Calculated properties

crystal; case; method; remark; ground-state C partial charge from intrinsic atomic orbitals [e]
nitrided SiO₂ on the (112̄0) face of 4H-SiC; "C atom (bonded to 4 Si at 1.86 to 1.93 Å; 3.7 Å from the defect's centre; 3.8 Å into the 4H-SiC from the interface) at interstitial H (charge -1; 6.8 Å into the 4H-SiC from the interface) in a stack"; DFT-HSE06; one small model of the interface; -1.08
HfO₂/SiO₂ on (001) Si₀.₇₅Ge₀.₂₅ coherently strained to silicon; "added C atom (bonded to 3 H at 1.09 Å and 1 Si at 1.86 Å; 1.3 Å into the amorphous SiO2 from the Si0.75Ge0.25/SiO2 interface at the channel's lower face) at a Si dangling bond (backed by two Ge and one O) with added CH3 (charge 0; 1.1 Å into the amorphous SiO2 from the Si0.75Ge0.25/SiO2 interface at the channel's lower face) in a stack"; DFT-HSE06; "one small model of the interface; the alloy is an ordered stand-in"; -0.82